DFT results

* tetragonal Ti2N (P42/mnm), chromium on the titanium site: optB86b-vdW on r²SCAN geometries magnetic moment on the Cr atom 0 μ_B
* tetragonal TiAl3 (I4/mmm), chromium on the titanium site: optB86b-vdW on r²SCAN geometries magnetic moment on the Cr atom 0 μ_B
* cubic CoSi2 (Fm-3m), chromium on the cobalt site: optB86b-vdW on r²SCAN geometries magnetic moment on the Cr atom 1.31 μ_B
* hexagonal TaN (P-6m2), chromium on the tantalum site: PBEsol on r²SCAN geometries magnetic moment on the Cr atom 0.93 μ_B
* hexagonal V2AlC (P63/mmc), chromium diffusing interstitially: optB86b-vdW on r²SCAN geometries local magnetic moment on Cr in the most stable configuration 0 μ_B
* orthorhombic TiSi (Pnma), vacancy-assisted chromium migration, on Ti's site, paired with a vacancy of Ti, axes b < c < a: PBEsol on r²SCAN geometries local magnetic moment on Cr in the most stable configuration 0.65 μ_B
* hexagonal Zr (P63/mmc), vacancy-assisted chromium migration, on Zr's site, paired with a vacancy of Zr: r²SCAN local magnetic moment on Cr in the most stable configuration 3.71 μ_B, ΔV_rel (ground state) -16.5 Å3, minimum Cr-Zr distance in the ground state 3.10 Å